DFT-r2SCAN run on AlNiW [Cmmm], (010) surface plane, thickness t = 14.7 Å finished: density of states within about 0.2 eV of the Fermi energy = 0.852 states/eV per atom
DFT-HSE06 run on Al3RhRu2 [P4/mmm], (110) surface plane, thickness t = 4.2 Å finished: calculated bandgap energy = 0.0 eV
MACE-MPA-0 (machine-learned potential) run on SrAuP [I41md], (100) surface, 4.3 Å film finished: surface energy = 0.7 J/m²
r2SCAN+D3(BJ) run on ordered Sb2S0.5Te2.5 [Cm], nanosheet, 2-layer-thick film (remark: doubtful) finished: electron affinity χ = 4.2 eV
DFT-HSE06 run on CaP4Sr2 [Fdd2], (010) surface plane, thickness t = 12.8 Å finished: surface energy = 0.5 J/m²
DFT-HSE06 run on ordered Hg0.5Zn0.5Se [P-4m2], substitutional Br impurity at the Se site (BrSe), 1 of 16 replaced finished: calculated largest energy gap near the Fermi level = 0.805 eV, calculated energy of the lowest unoccupied state relative to the highest occupied state = 0.000 eV
LAK run on CaMg11Pd [P-1] finished: density of states within about 0.4 eV of the Fermi energy = 0.455 states/eV per atom
DFT-r2SCAN run on Ru6V5Zn [Cmmm], (010) surface plane, thickness t = 18.9 Å finished: mean nearest-neighbour distance = 2.522 Å, distance between the top and bottom atomic planes of the slab = 17.12 Å, minimum interatomic distance = 2.399 Å